Computed values

Calculations on Sr₄MnF₁₀ in I4/m with HSE06 yield a calculated smallest direct gap of 6.72 eV.

Calculations on Y₂Rh₄GaGe₃ in P4̄m2 with r2SCAN yield a bulk modulus of 151 GPa.

With r2SCAN, we obtain for La₂CuAu in Pmn2₁ a bulk modulus of 63 GPa.

Calculations on Ba₂SbO₂Se₂ in I4/mmm with r2SCAN yield an electric field gradient Vzz at Ba of 7.84 ×10²¹ V/m², a Ba-site field-gradient asymmetry parameter of 0.00, a size of the Ba NMR quadrupolar coupling CQ of 44.7 MHz, a frequency of the uppermost Ba NQR line of 22.4 MHz, an electric field gradient Vzz at Sb of -16.8 ×10²¹ V/m² and a Sb-site field-gradient asymmetry parameter of 0.00.

Calculations on K₃Ru₂O₆ in R3 with r2SCAN yield a VB1–VB2 splitting in the spin channel of the VBM of 0.00 eV.

Calculations on Sc₈C₃OSe₃ in R3̄m with r2SCAN yield a plasma energy of 2.58 eV, a r.m.s. Fermi speed of 3.30 ×10⁵ m/s, a ρ·λ of 26.6 ×10⁻¹⁶ Ω m², a smallest intraband plasma frequency of 1.75 eV, a max. plasma freq. of 2.91 eV and a ρλ along the most favorable axis of 21.1 ×10⁻¹⁶ Ω m².

Calculations on TaV2B6 in P6/mmm with r2SCAN yield a bulk modulus of 300 GPa.

Calculations on Sr₂PtZn in R3m with r2SCAN+rVV10 yield a shear elastic modulus of 11.1 GPa, a tensile modulus of 29.5 GPa, a Poisson's ratio ν of 0.33, a volumetric mass density of 5.57 g/cc, an inverse volume compressibility of 25.8 GPa and an AU of 2.1.

Calculations on TlF in P4/nmm with r2SCAN+rVV10 yield a Tl–F nearest-neighbor distance of 2.42 angstrom.

Calculations on Li4FeTeO6 in C2 with r2SCAN+U yield an iron site moment of 3.45 μ_B.

Calculations on K₂SrMgSb₂ in Pmc2₁ with r2SCAN+rVV10 yield a Mg–Sb nearest-neighbor distance of 2.92 angstrom, a Sr–Sb nearest-neighbor distance of 3.33 angstrom and a K–Sb nearest-neighbor distance of 3.37 angstrom.

With r2SCAN+rVV10, we obtain for ZnTiF₆·6H₂O in R3̄ an average QTAIM atomic volume of Zn of 8.6 Å^3, an average QTAIM atomic volume of Ti of 6.4 Å^3, an average QTAIM atomic volume of O of 18.2 Å^3, an average QTAIM atomic volume of H of 1.9 Å^3 and an average QTAIM atomic volume of F of 15.9 Å^3.